Computed values

NaCuO2 [C2/m], temperature: 300, grain: 20 by r2SCAN+U -> maximum directional κ<sub>L</sub> at 300 K from the r2SCAN+U phonon Boltzmann transport equation 39.81 W m⁻¹ K⁻¹, κ<sub>l</sub>,avg (300 K, isotopically pure, BTE, r²SCAN+U) 18.63 W m⁻¹ K⁻¹, Γ<sub>4ph</sub>/Γ<sub>total</sub> of heat-carrying phonons at 300 K (r2SCAN+U, BTE) 13.7 %, MFP above which phonons contribute half of κ<sub>L</sub> at 300 K from the Boltzmann transport equation with r²SCAN+U 24.7 nm, κ<sub>L</sub> along a at 300 K (BTE, r2SCAN+U) 6.28 W m⁻¹ K⁻¹, lattice thermal conductivity along the b axis at 300 K (BTE, r2SCAN+U) 39.81 W m⁻¹ K⁻¹
Mg2TeSe [R3m] by r2SCAN's bands fitted to HSE06's (with spin-orbit coupling) -> electronic band gap used (HSE06 hybrid functional, spin-orbit effects included) 2.34 eV
LuAuO2 [R-3m] by DFT-r2SCAN -> electronic contribution to the dielectric constant from r2SCAN 5.45
As1 O5 P1(012) [P2<sub>1</sub>2<sub>1</sub>2<sub>1</sub>] by DFT-r2SCAN -> γ<sub>surf</sub> 1.18 J/m²
Ca3 Cd1 O4 [Pmmn] by DFT-HSE06 -> ΔH<sub>f</sub> -2.46 eV per atom
two-layer pseudowollastonite (CaSiO<sub>3</sub>) by BSE on r2SCAN -> O K-edge XLD 2.526 Mb, energy of the first O K-edge peak below the conduction band minimum (BSE) 0.6 eV
O13 Sr2 Ti6 [C2/m] by Meep, on r2SCAN with the gap of HSE06 -> photomask dense-line image contrast 99.9 %, reticle-induced offset in best focus between two pitches 9.6 nm
Ag1 Pr1 Sb2 [P4/nmm] by DFT-r2SCAN -> mass density 7.79 g/cm³, energy above the convex hull of competing phases -60 meV/atom, electronic DOS g(E<sub>F</sub>) 0.18 per eV per atom
Bi2Fe4O9 [Pbam], gap: own, wavelength: 413, thickness: 200 by r2SCAN+U with independent particles and r2SCAN+U's gap, at long wavelengths -> independent-particle refractive index in the long-wavelength limit 2.31, static birefringence Δn (IPA) 0.058
HgBeS2 [Pna21] by DFT-HSE06 -> calculated minimum direct band gap 2.61 eV
C4 Hf1 Nb3 [Pm-3m] by DFT-r2SCAN -> magnetization M 0.00 μ_B/atom
melilite-type Y<sub>2</sub>Be<sub>2</sub>GeO<sub>7</sub> by DFT-r2SCAN -> lattice thermal conductivity along the a axis at 300 K from the Boltzmann transport equation with r2SCAN 4.97 W m⁻¹ K⁻¹, lattice thermal cond. κ<sub>latt</sub> ∥ b (T = 300 K, r2SCAN, Boltzmann eq.) 4.97 W m⁻¹ K⁻¹, lattice thermal conductivity along the c axis at 300 K (BTE, r2SCAN) 5.76 W m⁻¹ K⁻¹, phonon mean free path at 50% cumulative lattice thermal conductivity at 300 K (BTE, r2SCAN) 56.2 nm, direction-averaged phonon thermal conductivity of the isotopically pure crystal at 300 K from the Boltzmann transport equation with r2SCAN 5.26 W m⁻¹ K⁻¹, Γ<sub>4ph</sub>/Γ<sub>total</sub> of heat-carrying phonons at 300 K (r2SCAN, BTE) 6.2 %
ordered CuGa<sub>0.5</sub>Al<sub>0.5</sub>S<sub>2</sub> [I-4] by DFT-r2SCAN -> V/N 18.5 Å³/atom
N1 Ta2(01-11) [P-3m1] by DFT-r2SCAN -> E<sub>vac</sub> − E<sub>F</sub> 3.76 eV
Cd1 Cu2 Se3 Si1 Te1 [Cm] by DFT-r2SCAN -> electronic contribution to the dielectric constant from r2SCAN 9.11
B<sub>2</sub>O<sub>3</sub>-I by a photodiode's simulation (drift-diffusion, with HSE06's gap and AMSET on r2SCAN's bands) (remark: for evenly absorbed light, since the calculation absorbs none) -> photodiode f<sub>3dB</sub> 0.54 GHz, J<sub>sat</sub> 96.9 A/cm²